Simulation summary

According to HSE06, InGaTeS (Ima2) (remark: doubtful: it includes the strain energy of another functional's geometry) has an energy of mixing from InGaTe2 and InGaS2 in the I4/mcm structure of 20.31 meV/atom.
According to HSE06, neutral antisite Ta on the Zr sublattice (Ta_{Zr}) (site 2 of 2) in zirconium tantalum carbide (Zr3Ta5C8) (C2/m) (48-atom cell) has a density of states within about 0.4 eV of the Fermi level of 0.229 states/eV per atom.
According to r2SCAN+SOC, a neutral Nb vacancy in Zr2NbCN2 (I4/mmm) (30-atom cell) has a density of states within about 0.4 eV of the Fermi level of 0.211 states/eV per atom.
According to PBEsol, neutral antisite Ga on the In sublattice (Ga_{In}) (site 1 of 2) in indium gallium aluminum nitride (In2Ga3AlN6) (R3) (24-atom cell, from the pure elements) has a formation energy of -1.4 eV.
At the TPSS level, Ag substituting for Zn in Mg4Zn3O7 (R3) (1 in 6) shows a net spin moment of the cell of 1 μB and a largest spin moment on one atom of 0.399 μB.
At the PBEsol level, the (11-20) surface plane of zirconium sulfide (Zr2S3) (R-3) (6.1 Å film) shows a calculated band gap of 0.0 eV.
According to N12, the (010) surface of Sc2S3 (C2/c) (21.7 Å film) has an electron affinity of 4.3 eV.
At the LDA level, neutral antisite Ru on the Ta sublattice (Ru_{Ta}) in intermetallic Ta2W2Ru (I4/mmm) (25-atom cell) shows a density of states within about 0.4 eV of the Fermi level of 0.696 states/eV per atom.